Relaxed structures from a DFT study of interstitial Au in GaAl3P4 (P-43m)

They can include metastable forms and reference structures, such as a clean host or a free molecule. Learned potentials proposed many of the starting structures, and made any amorphous part.

A periodic cell (Al18AuGa6P24, charge +2, net moment 1 μB), relaxed in HSE06:
49
Lattice="-5.4726 -5.4726 5.4726 -5.4726 5.4726 5.4726 -5.4726 0 -10.9453" pbc="T T T"
Au -5.701 0.48 -9.026
P -6.87 1.387 -6.829
Al -8.101 -2.618 -5.594
Ga -5.433 0.023 -5.484
Al -8.246 2.769 -5.446
P -6.797 -1.338 -4.134
P -9.577 1.355 -4.134
P -9.21 -3.786 -3.866
Al -2.769 0.003 -2.854
Al -8.171 0.025 -2.784
Al -11.002 -2.527 -2.655
Al -10.909 2.686 -2.736
P -4.113 -1.332 -1.454
P -9.501 -1.314 -1.352
P -12.289 1.344 -1.383
P -6.836 1.389 -1.415
P -9.565 4.116 -1.4
Ga -5.49 -0.001 -0.071
Al -8.159 -2.739 -0.02
Ga -10.922 0.02 0.021
Al -8.194 2.734 -0.035
P -9.573 -4.059 1.311
P -12.292 -1.369 1.339
P -6.827 -1.349 1.328
P -4.109 1.349 1.288
P -9.548 1.38 1.348
P -6.832 4.111 1.317
Al -5.488 2.695 2.626
Al -10.924 -2.73 2.717
Al -5.463 -2.728 2.652
Al -8.198 -0.006 2.698
Al -2.869 0.012 2.741
Al -10.926 2.736 2.692
Al -13.541 -0.021 2.807
P -6.895 -4.08 3.979
P -6.826 1.37 4.042
P -9.547 -1.372 4.07
P -4.159 -1.382 4.094
P -12.228 1.386 4.127
Ga -5.724 5.182 5.023
Al -8.281 2.701 5.307
Al -8.21 -2.744 5.439
Ga -5.492 0.026 5.445
Ga -10.891 -0.019 5.458
P -6.86 -1.342 6.794
P -9.548 1.39 6.798
P -6.966 3.971 6.88
Al -8.189 0.048 8.151
P -9.525 -1.438 9.444

A periodic cell (Al18AuGa6P24, charge +1), relaxed in HSE06 with forces of up to 0.11 eV/Å left:
49
Lattice="-5.4726 -5.4726 5.4726 -5.4726 5.4726 5.4726 -5.4726 0 -10.9453" pbc="T T T"
P -6.837 1.35 -6.863
P -9.545 4.051 -6.866
Ga -5.367 0.061 -5.568
Al -8.201 -2.743 -5.539
Ga -10.932 -0.022 -5.483
Al -8.194 2.705 -5.479
P -9.624 -4.186 -4.171
P -6.746 -1.317 -4.19
P -4.073 1.348 -4.095
P -9.57 1.352 -4.12
P -12.312 4.058 -4.101
Al -10.985 -2.745 -2.758
Au -8.112 -2.771 -2.722
Al -13.653 -0.031 -2.73
Al -8.189 0.037 -2.748
Al -2.711 -0.031 -2.745
Al -10.928 2.709 -2.749
Al -5.452 2.703 -2.732
P -4.065 -1.381 -1.357
P -12.295 1.348 -1.379
P -6.811 1.346 -1.362
P -9.551 4.055 -1.376
P -9.625 -1.335 -1.316
Ga -5.442 -0.021 0
Al -8.175 2.708 -0.002
Al -8.169 -2.754 0.059
Ga -10.99 0.049 0.078
P -12.293 -1.417 1.367
P -6.803 -1.378 1.376
P -9.531 1.348 1.377
P -4.075 1.341 1.361
P -6.821 4.05 1.39
Al -5.453 -2.765 2.731
Al -13.653 -0.083 2.738
Al -8.178 -0.029 2.745
Al -2.724 -0.029 2.723
Al -10.851 2.72 2.747
Al -5.448 2.677 2.736
P -6.826 -4.131 4.083
P -9.531 -1.425 4.089
P -4.102 -1.38 4.085
P -6.825 1.341 4.104
P -12.207 1.251 4.194
Ga -5.521 5.357 5.39
Al -8.177 -2.78 5.468
Al -8.192 2.696 5.468
Ga -10.819 -0.132 5.567
P -6.836 -1.381 6.82
P -9.536 1.346 6.864

A periodic cell (Al18AuGa6P24, net moment 1 μB), relaxed in HSE06:
49
Lattice="-5.4726 -5.4726 5.4726 -5.4726 5.4726 5.4726 -5.4726 0 -10.9453" pbc="T T T"
Au -5.388 0.12 -9.581
P -6.859 1.426 -6.85
Al -8.139 -2.642 -5.534
Ga -5.472 0.059 -5.508
Al -8.218 2.766 -5.443
P -12.296 -1.362 -4.107
P -6.81 -1.3 -4.127
P -9.589 1.385 -4.109
P -9.253 -3.75 -3.828
Al -2.787 0.057 -2.857
Al -5.482 -2.702 -2.753
Al -8.204 0.036 -2.748
Al -10.93 2.691 -2.678
Al -10.914 -2.61 -2.649
P -4.102 -1.32 -1.45
P -6.841 1.407 -1.394
P -9.565 4.132 -1.367
P -9.562 -1.253 -1.299
P -12.303 1.343 -1.328
Ga -5.479 0.002 -0.073
Al -8.184 -2.69 -0.024
Al -8.198 2.76 -0.005
Ga -10.928 0.052 0.082
P -9.605 -4.029 1.293
P -6.817 -1.332 1.334
P -4.075 1.325 1.271
P -12.325 -1.33 1.392
P -9.546 1.419 1.405
P -6.823 4.115 1.355
Al -5.428 2.676 2.63
Al -10.942 -2.703 2.725
Al -5.429 -2.701 2.659
Al -8.19 -0.003 2.724
Al -2.789 0.037 2.762
Al -13.592 0.057 2.824
P -6.907 -4.014 3.935
P -9.556 -1.36 4.096
P -4.129 -1.347 4.102
P -6.8 1.36 4.051
P -12.23 1.4 4.167
Ga -6.118 4.822 4.612
Al -8.21 2.745 5.329
Al -8.181 -2.727 5.449
Ga -10.896 0.003 5.493
Ga -5.483 0.005 5.474
P -9.522 1.397 6.796
P -7.027 3.92 6.998
Al -8.177 0.038 8.169
P -9.488 -1.457 9.427

A periodic cell (Al18AuGa6P24, charge -1), relaxed in HSE06:
49
Lattice="-5.4726 -5.4726 5.4726 -5.4726 5.4726 5.4726 -5.4726 0 -10.9453" pbc="T T T"
P -6.873 1.34 -6.821
Al -8.172 -2.799 -5.515
Ga -5.508 -0.009 -5.459
Al -8.24 2.781 -5.532
P -9.578 -4.132 -4.152
P -6.884 -1.381 -4.123
P -9.523 1.474 -4.087
Al -5.501 -2.736 -2.775
Al -8.256 0.003 -2.78
Al -2.767 -0.023 -2.796
Al -5.504 2.721 -2.779
Al -10.961 -2.833 -2.733
Al -10.957 2.777 -2.726
P -9.595 -1.404 -1.421
P -4.177 -1.33 -1.42
P -6.892 1.37 -1.413
P -9.601 4.146 -1.358
P -12.251 1.336 -1.34
Al -8.23 -2.749 -0.047
Ga -10.917 -0.039 -0.012
Ga -5.556 -0.009 -0.041
Al -8.25 2.734 -0.037
P -9.596 -4.1 1.335
P -12.321 -1.375 1.332
P -6.896 -1.379 1.336
P -4.197 1.34 1.328
P -9.588 1.36 1.349
P -6.872 4.09 1.306
Al -5.499 -2.8 2.614
Al -2.692 0.063 2.617
Al -13.704 -0.022 2.693
Al -8.227 0.002 2.724
Al -5.475 2.781 2.7
P -3.809 -1.638 3.734
P -6.868 -4.133 4.023
P -12.348 1.362 4.041
P -6.907 1.471 3.989
P -9.593 -1.411 4.053
Au -5.427 -1.182 5.31
Al -8.279 -2.837 5.418
Ga -11.003 -0.05 5.372
Al -8.279 2.778 5.413
Ga -6.345 0.962 6.284
P -9.671 1.334 6.69
P -6.824 4.133 6.758
P -7.037 -1.599 6.967
Al -8.175 0.155 8.101
P -9.543 -1.309 9.478
Ga -10.936 -0.003 10.86

A periodic cell (Al18AuGa6P24, charge +3, net moment 2 μB), relaxed in HSE06 with forces of up to 0.15 eV/Å left:
49
Lattice="-5.4726 -5.4726 5.4726 -5.4726 5.4726 5.4726 -5.4726 0 -10.9453" pbc="T T T"
P -6.885 1.357 -6.84
Al -8.169 -2.662 -5.679
Ga -5.358 0.106 -5.594
Al -8.229 2.715 -5.462
P -9.784 -4.115 -4.156
P -6.797 -1.236 -4.121
P -9.589 1.366 -4.111
P -4.098 1.354 -4.073
Au -7.842 -3.202 -3.158
Al -10.96 2.713 -2.778
Al -11.05 -2.691 -2.71
Al -2.708 -0.005 -2.74
Al -8.236 0.061 -2.712
Al -5.477 2.71 -2.728
P -9.58 -1.377 -1.37
P -12.303 1.343 -1.399
P -6.833 1.371 -1.359
P -9.603 4.037 -1.351
P -4.071 -1.326 -1.321
P -6.782 -4.121 -1.206
Ga -10.941 0.016 0.008
Ga -5.484 0.008 0.015
Al -8.171 2.715 0.018
Al -8.225 -2.702 0.075
P -12.278 -1.406 1.336
P -6.832 -1.356 1.382
P -1.382 -1.375 1.374
P -9.546 1.35 1.362
P -4.099 1.364 1.354
P -6.838 4.093 1.376
Al -5.485 -2.746 2.719
Al -8.179 0.005 2.748
Al -2.747 0.006 2.707
Al -5.465 2.704 2.719
Al -10.758 2.776 2.733
Al -13.622 -0.221 2.788
P -6.838 -4.096 4.093
P -9.53 -1.414 4.057
P -4.158 -1.328 4.071
P -6.832 1.378 4.097
Ga -5.547 5.315 5.318
Al -8.203 -2.758 5.474
Ga -10.79 -0.159 5.55
Ga -5.501 0.014 5.483
Al -8.19 2.715 5.466
P -6.871 -1.355 6.823
P -9.576 1.39 6.831
Al -8.222 0.005 8.182
P -9.535 -1.411 9.529

A periodic cell (Al18AuGa6P24, charge +2, net moment 1 μB), relaxed in DD-RSH-CAM:
49
Lattice="-5.4726 -5.4726 5.4726 -5.4726 5.4726 5.4726 -5.4726 0 -10.9453" pbc="T T T"
Au -5.699 0.475 -9.024
P -6.88 1.395 -6.828
Al -8.1 -2.62 -5.597
Ga -5.436 0.026 -5.487
Al -8.247 2.772 -5.44
P -6.8 -1.34 -4.133
P -9.576 1.357 -4.131
P -9.206 -3.779 -3.866
Al -2.768 0.006 -2.852
Al -8.17 0.026 -2.786
Al -11 -2.53 -2.653
Al -10.91 2.688 -2.738
P -4.11 -1.335 -1.457
P -9.496 -1.316 -1.355
P -12.29 1.346 -1.388
P -6.839 1.392 -1.417
P -9.563 4.114 -1.402
Ga -5.489 -0.001 -0.07
Al -8.159 -2.739 -0.019
Ga -10.921 0.02 0.02
Al -8.194 2.735 -0.035
P -9.572 -4.057 1.313
P -12.293 -1.37 1.343
P -6.829 -1.351 1.331
P -4.104 1.35 1.292
P -6.835 4.108 1.32
P -9.545 1.383 1.35
Al -5.485 2.696 2.626
Al -10.925 -2.731 2.717
Al -5.463 -2.728 2.653
Al -8.198 -0.007 2.697
Al -2.868 0.011 2.745
Al -10.926 2.737 2.69
Al -13.544 -0.019 2.804
P -6.894 -4.076 3.979
P -6.828 1.372 4.037
P -9.545 -1.375 4.067
P -4.159 -1.385 4.093
P -12.232 1.39 4.122
Ga -5.726 5.175 5.022
Al -8.28 2.699 5.305
Al -8.21 -2.743 5.439
Ga -5.493 0.026 5.445
Ga -10.893 -0.019 5.457
P -6.861 -1.347 6.797
P -9.547 1.392 6.8
P -6.974 3.965 6.881
Al -8.188 0.048 8.149
P -9.517 -1.44 9.441

A periodic cell (Al18AuGa6P24, charge +1), relaxed in DD-RSH-CAM with forces of up to 0.12 eV/Å left:
49
Lattice="-5.4726 -5.4726 5.4726 -5.4726 5.4726 5.4726 -5.4726 0 -10.9453" pbc="T T T"
P -6.841 1.353 -6.866
P -9.542 4.048 -6.87
Ga -5.365 0.063 -5.57
Al -8.201 -2.742 -5.54
Ga -10.933 -0.022 -5.483
Al -8.194 2.705 -5.479
P -9.625 -4.187 -4.173
P -6.745 -1.315 -4.191
P -9.568 1.356 -4.118
P -4.071 1.35 -4.09
P -12.316 4.055 -4.098
Al -10.986 -2.745 -2.758
Au -8.113 -2.771 -2.723
Al -13.654 -0.03 -2.73
Al -8.189 0.039 -2.749
Al -2.71 -0.031 -2.745
Al -10.929 2.709 -2.749
Al -5.452 2.704 -2.732
P -4.061 -1.383 -1.358
P -6.813 1.349 -1.364
P -12.298 1.351 -1.383
P -9.548 4.05 -1.379
P -9.626 -1.333 -1.314
Ga -5.441 -0.021 0.001
Al -8.175 2.708 -0.001
Al -8.169 -2.755 0.062
Ga -10.992 0.051 0.08
P -12.296 -1.421 1.369
P -6.805 -1.38 1.38
P -9.527 1.35 1.38
P -4.072 1.344 1.364
P -6.824 4.046 1.393
Al -5.453 -2.765 2.731
Al -13.653 -0.085 2.738
Al -8.178 -0.029 2.745
Al -2.724 -0.029 2.722
Al -10.848 2.72 2.748
Al -5.449 2.677 2.736
P -6.829 -4.128 4.08
P -9.527 -1.428 4.086
P -4.1 -1.382 4.081
P -6.828 1.343 4.102
P -12.206 1.25 4.195
Ga -5.523 5.354 5.387
Al -8.178 -2.781 5.468
Al -8.192 2.695 5.468
Ga -10.817 -0.135 5.569
P -6.84 -1.383 6.821
P -9.533 1.349 6.867

A periodic cell (Al18AuGa6P24, net moment 1 μB), relaxed in DD-RSH-CAM:
49
Lattice="-5.4726 -5.4726 5.4726 -5.4726 5.4726 5.4726 -5.4726 0 -10.9453" pbc="T T T"
Au -5.388 0.12 -9.577
P -6.862 1.429 -6.854
Al -8.14 -2.643 -5.536
Ga -5.472 0.059 -5.51
Al -8.217 2.765 -5.442
P -12.299 -1.364 -4.104
P -6.813 -1.302 -4.127
P -9.587 1.387 -4.107
P -9.251 -3.748 -3.829
Al -2.786 0.061 -2.855
Al -5.483 -2.702 -2.754
Al -10.912 -2.609 -2.65
Al -8.203 0.036 -2.749
Al -10.93 2.691 -2.681
P -4.098 -1.323 -1.453
P -6.844 1.41 -1.397
P -9.562 4.129 -1.371
P -6.76 -4.07 -1.307
P -9.559 -1.255 -1.302
P -12.304 1.346 -1.331
Ga -5.479 0.001 -0.074
Al -8.184 -2.689 -0.024
Al -8.198 2.76 -0.005
Ga -10.927 0.053 0.083
P -9.603 -4.026 1.295
P -6.819 -1.336 1.337
P -4.072 1.327 1.272
P -12.327 -1.331 1.395
P -9.543 1.423 1.409
P -6.826 4.112 1.361
Al -5.425 2.677 2.631
Al -10.943 -2.703 2.724
Al -5.428 -2.702 2.66
Al -8.19 -0.004 2.724
Al -2.789 0.037 2.76
Al -13.593 0.059 2.822
P -6.905 -4.012 3.939
P -6.801 1.363 4.047
P -9.555 -1.362 4.093
P -4.127 -1.349 4.099
Ga -6.122 4.817 4.615
Al -8.213 2.741 5.327
Al -8.181 -2.725 5.45
Ga -10.897 0.002 5.494
Ga -5.484 0.004 5.474
P -9.52 1.399 6.799
P -7.032 3.916 6.995
Al -8.178 0.038 8.17
P -9.485 -1.457 9.431

A periodic cell (Al18AuGa6P24, charge -1), relaxed in DD-RSH-CAM:
49
Lattice="-5.4726 -5.4726 5.4726 -5.4726 5.4726 5.4726 -5.4726 0 -10.9453" pbc="T T T"
P -6.875 1.343 -6.823
Al -8.171 -2.799 -5.517
Ga -5.508 -0.008 -5.458
Al -8.241 2.778 -5.532
P -9.576 -4.128 -4.149
P -6.887 -1.384 -4.122
P -9.522 1.47 -4.087
Al -5.501 -2.734 -2.775
Al -8.255 0.001 -2.779
Al -2.766 -0.021 -2.797
Al -5.504 2.722 -2.779
Al -10.963 -2.832 -2.734
Al -10.953 2.778 -2.725
P -6.876 -4.107 -1.433
P -9.593 -1.407 -1.425
P -4.175 -1.329 -1.424
P -6.895 1.374 -1.417
P -9.597 4.146 -1.36
P -12.252 1.339 -1.345
Al -8.23 -2.748 -0.047
Ga -10.918 -0.04 -0.012
Ga -5.557 -0.008 -0.042
Al -8.249 2.736 -0.036
P -9.594 -4.096 1.337
P -12.326 -1.378 1.334
P -6.898 -1.382 1.338
P -4.196 1.342 1.331
P -6.873 4.086 1.311
P -9.587 1.364 1.351
Al -5.497 -2.8 2.612
Al -2.692 0.064 2.617
Al -13.703 -0.019 2.693
Al -8.229 0.001 2.722
Al -5.474 2.779 2.702
P -3.805 -1.639 3.73
P -6.87 -4.129 4.021
P -6.907 1.468 3.988
P -9.589 -1.413 4.051
Au -5.426 -1.19 5.308
Al -8.279 -2.837 5.421
Ga -11.002 -0.052 5.373
Al -8.28 2.779 5.409
Ga -6.344 0.957 6.283
P -9.666 1.338 6.692
P -6.827 4.127 6.761
P -7.041 -1.595 6.971
Al -8.181 0.155 8.107
P -9.543 -1.313 9.478
Ga -10.938 -0.002 10.861

A periodic cell (Al18AuGa6P24, charge +3, net moment 2 μB), relaxed in DD-RSH-CAM with forces of up to 0.14 eV/Å left:
49
Lattice="-5.4726 -5.4726 5.4726 -5.4726 5.4726 5.4726 -5.4726 0 -10.9453" pbc="T T T"
P -6.889 1.362 -6.844
Al -8.175 -2.658 -5.678
Ga -5.355 0.111 -5.596
Al -8.228 2.716 -5.461
P -9.786 -4.122 -4.161
P -6.792 -1.235 -4.126
P -9.586 1.369 -4.108
P -4.094 1.36 -4.069
Au -7.842 -3.202 -3.158
Al -10.961 2.712 -2.777
Al -11.047 -2.695 -2.714
Al -2.707 -0.004 -2.742
Al -8.232 0.058 -2.715
Al -5.478 2.711 -2.729
P -9.577 -1.381 -1.373
P -12.307 1.347 -1.398
P -6.836 1.374 -1.362
P -9.603 4.03 -1.351
P -4.063 -1.325 -1.321
Ga -10.94 0.016 0.007
Ga -5.484 0.008 0.015
Al -8.171 2.713 0.02
Al -8.221 -2.706 0.072
P -12.283 -1.405 1.34
P -6.836 -1.358 1.384
P -1.386 -1.379 1.378
P -9.546 1.355 1.367
P -4.097 1.367 1.356
P -6.841 4.089 1.379
Al -5.487 -2.746 2.718
Al -8.181 0.006 2.748
Al -2.747 0.007 2.706
Al -5.464 2.704 2.719
Al -10.758 2.78 2.739
Al -13.627 -0.219 2.793
P -6.842 -4.092 4.089
P -9.526 -1.417 4.054
P -4.159 -1.327 4.064
P -6.835 1.381 4.093
P -12.25 1.346 4.269
Ga -5.551 5.311 5.314
Al -8.203 -2.758 5.474
Ga -5.501 0.014 5.484
Al -8.189 2.714 5.467
Ga -10.786 -0.161 5.553
P -6.874 -1.357 6.826
P -9.572 1.394 6.837
Al -8.221 0.006 8.184
P -9.531 -1.415 9.526

A periodic cell (Al18AuGa6P24, net moment 1 μB), relaxed in HSE06:
49
Lattice="-5.4726 -5.4726 5.4726 -5.4726 5.4726 5.4726 -5.4726 0 -10.9453" pbc="T T T"
P -6.839 1.353 -6.811
Al -8.107 -2.807 -5.507
Al -8.181 2.797 -5.508
Ga -5.474 0.01 -5.437
P -9.548 -4.107 -4.129
P -6.844 -1.378 -4.112
P -9.494 1.525 -4.026
Al -8.209 0 -2.756
Al -2.726 0.004 -2.768
Al -10.919 -2.8 -2.693
Al -5.465 -2.727 -2.749
Al -10.917 2.834 -2.681
P -9.545 -1.385 -1.395
P -15.004 -1.318 -1.411
P -4.148 -1.301 -1.407
P -12.198 1.331 -1.364
P -6.86 1.387 -1.39
P -9.558 4.169 -1.327
Al -8.185 -2.738 -0.021
Ga -10.875 -0.032 0.002
Ga -5.524 0.009 -0.019
Al -8.211 2.749 -0.01
P -6.834 4.117 1.328
P -9.556 -4.087 1.354
P -12.287 -1.351 1.359
P -6.847 -1.369 1.365
P -9.554 1.374 1.369
P -4.159 1.355 1.351
Al -5.449 -2.808 2.616
Al -2.668 0.073 2.647
Al -10.942 -2.745 2.71
Al -13.669 0.004 2.722
Al -8.202 -0.001 2.738
Al -5.441 2.804 2.708
P -3.759 -1.652 3.745
P -6.922 1.526 4.015
P -6.829 -4.104 4.061
P -9.565 -1.39 4.074
P -12.304 1.372 4.071
Au -5.375 -1.363 5.346
Al -8.262 -2.803 5.44
Ga -10.952 -0.03 5.399
Al -8.274 2.834 5.431
Ga -6.123 0.861 6.115
P -9.581 1.331 6.714
P -6.8 4.135 6.787
P -7.02 -1.551 7.011
Al -8.194 0.123 8.188
Ga -10.914 0.013 10.899

A periodic cell (Al18AuGa6P24, net moment 1 μB), relaxed in DD-RSH-CAM:
49
Lattice="-5.4726 -5.4726 5.4726 -5.4726 5.4726 5.4726 -5.4726 0 -10.9453" pbc="T T T"
P -6.842 1.358 -6.816
Al -8.106 -2.804 -5.51
Al -8.184 2.794 -5.507
Ga -5.474 0.011 -5.438
P -9.545 -4.101 -4.127
P -6.847 -1.381 -4.109
P -9.494 1.52 -4.027
Al -8.208 0 -2.756
Al -2.725 0.006 -2.768
Al -10.919 -2.796 -2.694
Al -5.464 -2.727 -2.75
Al -10.914 2.832 -2.682
P -9.541 -1.388 -1.398
P -15.004 -1.322 -1.412
P -4.143 -1.304 -1.411
P -12.2 1.334 -1.368
P -6.863 1.391 -1.394
P -9.554 4.166 -1.331
Al -8.184 -2.738 -0.021
Ga -10.875 -0.033 0.003
Ga -5.523 0.01 -0.02
Al -8.211 2.75 -0.01
P -6.837 4.112 1.334
P -9.552 -4.083 1.357
P -12.292 -1.355 1.362
P -6.849 -1.371 1.368
P -9.55 1.377 1.371
P -4.154 1.36 1.354
Al -5.446 -2.806 2.614
Al -2.668 0.074 2.647
Al -10.942 -2.744 2.709
Al -13.668 0.006 2.722
Al -8.203 -0.001 2.738
Al -5.442 2.801 2.711
P -3.754 -1.653 3.74
P -6.921 1.521 4.015
P -6.831 -4.099 4.058
P -9.563 -1.393 4.07
P -12.306 1.376 4.068
Au -5.372 -1.37 5.344
Al -8.261 -2.8 5.44
Ga -10.953 -0.032 5.399
Al -8.272 2.833 5.428
Ga -6.134 0.851 6.126
P -9.577 1.333 6.716
P -6.803 4.13 6.79
P -7.024 -1.545 7.015
Al -8.2 0.124 8.194
Ga -10.915 0.015 10.901

A periodic cell (Al18AuGa6P24, atomic moments summing to 0.4 μB), relaxed in r2SCAN:
49
Lattice="-5.4726 -5.4726 5.4726 -5.4726 5.4726 5.4726 -5.4726 0 -10.9453" pbc="T T T"
P -6.804 -1.334 -9.582
P -6.84 1.38 -6.892
P -9.579 4.029 -6.834
Al -8.227 -2.73 -5.505
Ga -5.471 0.033 -5.545
Al -8.202 2.692 -5.475
Ga -10.947 -0.005 -5.433
P -9.592 -4.115 -4.155
P -6.855 -1.296 -4.213
P -9.593 1.372 -4.1
Al -5.517 -2.648 -2.851
Al -10.935 -2.743 -2.764
Al -8.225 -0.005 -2.769
Al -2.733 -0.001 -2.781
Al -5.49 2.667 -2.776
Al -10.972 2.714 -2.743
P -7.172 -3.849 -1.708
P -4.108 -1.363 -1.414
P -9.657 -1.295 -1.394
P -6.852 1.334 -1.389
P -12.375 1.353 -1.404
P -9.598 4.069 -1.383
Al -8.302 -2.647 -0.048
Ga -11.012 0.036 -0.016
Ga -5.479 -0.024 -0.021
Al -8.243 2.672 -0.036
P -9.562 -4.112 1.307
P -12.312 -1.404 1.349
P -4.121 1.338 1.347
P -6.877 -1.346 1.36
P -9.627 1.361 1.366
P -6.924 3.939 1.44
Al -13.756 -0.082 2.651
Al -8.243 0.013 2.743
Al -2.741 -0.001 2.712
Al -5.494 -2.668 2.778
Al -5.501 2.635 2.792
P -9.492 -1.535 4.016
P -6.784 -4.18 4.051
P -4.117 -1.318 4.117
P -6.87 1.31 4.155
Al -8.144 -2.848 5.43
Au -11.024 1.363 5.356
Al -8.148 2.808 5.449
Ga -10.298 -0.855 6.112
P -6.831 -1.421 6.805
P -9.382 1.554 7.022
Al -8.212 -0.121 8.199
Ga -10.911 -0.028 10.91

A periodic cell (Al18AuGa6P24, atomic moments summing to 0.4 μB), relaxed in r2SCAN:
49
Lattice="-5.4726 -5.4726 5.4726 -5.4726 5.4726 5.4726 -5.4726 0 -10.9453" pbc="T T T"
P -6.838 1.349 -6.808
Al -8.108 -2.805 -5.506
Al -8.179 2.798 -5.509
Ga -5.471 0.004 -5.44
P -9.549 -4.108 -4.13
P -6.844 -1.375 -4.113
P -9.491 1.528 -4.027
Al -8.208 0.004 -2.755
Al -2.728 0.004 -2.769
Al -10.919 -2.804 -2.69
Al -5.468 -2.726 -2.747
Al -10.919 2.83 -2.683
P -9.55 -1.381 -1.397
P -15.003 -1.316 -1.414
P -4.147 -1.302 -1.405
P -12.2 1.331 -1.361
P -6.856 1.387 -1.388
P -9.559 4.164 -1.329
Al -8.188 -2.735 -0.023
Ga -10.878 -0.031 0.005
Ga -5.525 0.005 -0.019
Al -8.21 2.749 -0.01
P -6.833 4.121 1.325
P -9.558 -4.088 1.351
P -12.287 -1.35 1.361
P -6.848 -1.368 1.366
P -9.557 1.376 1.368
P -4.162 1.352 1.351
Al -5.45 -2.806 2.619
Al -2.669 0.072 2.647
Al -10.94 -2.743 2.71
Al -13.67 0.004 2.723
Al -8.203 0.004 2.737
Al -5.441 2.806 2.705
P -3.764 -1.645 3.751
P -6.92 1.53 4.013
P -6.83 -4.106 4.062
P -9.565 -1.385 4.075
P -12.306 1.372 4.073
Au -5.378 -1.355 5.348
Al -8.266 -2.806 5.438
Ga -10.95 -0.025 5.401
Al -8.272 2.832 5.432
Ga -6.11 0.859 6.103
P -9.581 1.333 6.718
P -6.799 4.137 6.786
P -7.021 -1.565 7.012
Al -8.184 0.118 8.179
Ga -10.913 0.012 10.897
